DFT results

[r2SCAN] Fe3Ge (space group Pm-3n, no. 223): states at the Fermi level = 0.33 per eV per atom
[r2SCAN] Al2NiTi (space group P4/mmm, no. 123): states at the Fermi level = 0.44 per eV per atom